First-principles data

parallel bilayer of CdI$_{2}$-type ZnBr$_{2}$ on ZrSe$_{2}$ in AbC BcA stacking, stacking written from the bottom layer up, anion sites capitalized, lattice mismatch fully accommodated by strain
functional: r2SCAN+rVV10
remark: not checked against measurements
ΔE$_{stack}$ vs. AbC AbC: 9.81 meV per unit cell
interlayer separation measured between the facing planes of atoms: 3.264 Å
potential step (top vacuum minus bottom vacuum): 55.7 mV
interlayer breathing mode of rigid layers: 29.4 cm^-1
net electron gain of the top layer from the bottom layer: -1.45 ×10¹² cm⁻²

monolayer MgCl$_{2}$ on monolayer PtSe$_{2}$ (parallel, AbC BcA stacking), stacking written from the bottom layer up, anion sites capitalized, lattice mismatch fully accommodated by strain
functional: HSE06-D3(BJ) on r2SCAN+rVV10 geometries
remark: not checked against measurements; sensitive to the layer spacing, which this method didn't relax
ΔE$_{stack}$ vs. AbC AbC: -0.19 meV per unit cell

bilayer of SnSSe (S-Sn-Se from the bottom) in AbC BcA stacking, stacking sequence read from the bottom up, capital letters denote anions
functional: rev-vdW-DF2
remark: not checked against measurements; sensitive to the choice of valence shells
ΔE$_{stack}$ vs. AbC AbC: 25.94 meV per unit cell
interlayer separation measured between the facing planes of atoms: 3.081 Å

parallel bilayer of CdI2-type CaBr2 with its upper layer shifted 7/12 of the cell's long diagonal from AbC CaB stacking, sites lettered from the bottom, anions upper-case, AbC AbC at 1/3
functional: r2SCAN+rVV10
remark: not checked against measurements
ΔE$_{stack}$ vs. AbC AbC: 6.68 meV per unit cell
interlayer separation measured between the facing planes of atoms: 3.239 Å

HfSe$_{2}$-supported HfSSe layer (S-Hf-Se upward) in AbC CaB registry, stacking written from the bottom layer up, anion sites capitalized, lattice mismatch fully accommodated by strain
functional: r2SCAN+rVV10
remark: not checked against measurements
ΔE$_{stack}$ vs. AbC AbC: 77.33 meV per unit cell
interlayer separation measured between the facing planes of atoms: 3.664 Å
potential step (top vacuum minus bottom vacuum): -60.9 mV

monolayer PtSSe on monolayer PtS$_{2}$, Se-Pt-S from the bottom, in the stacking halfway between AbC AbC and AbC BcA, stacking written from the bottom layer up, anion sites capitalized, lattice mismatch fully accommodated by strain
functional: rev-vdW-DF2
remark: not checked against measurements; sensitive to the choice of valence shells
ΔE$_{stack}$ vs. AbC AbC: 40.49 meV per unit cell
interlayer separation measured between the facing planes of atoms: 3.059 Å

a bilayer of PtSSe (S-Pt-Se from the bottom) on ZrS2 in AbC BcA stacking, sites lettered from the bottom, anions in capitals, strained to a common lattice
functional: optB86b-vdW
remark: not checked against measurements; sensitive to the choice of valence shells
ΔE$_{stack}$ vs. AbC AbC: 34.37 meV per unit cell
interlayer separation measured between the facing planes of atoms: 2.988 Å

a bilayer of HfSSe (Se-Hf-S from the bottom) on HfS2 in AbC BcA stacking, sites lettered from the bottom, anions in capitals, strained to a common lattice
functional: rev-vdW-DF2
remark: not checked against measurements; sensitive to the choice of valence shells
ΔE$_{stack}$ vs. AbC AbC: 27.11 meV per unit cell
interlayer separation measured between the facing planes of atoms: 3.144 Å